Computed values

trigonal In6N4PAs [#156]; MACE-MPA-0 (machine-learned potential); average volume per atom 19 Å³ per atom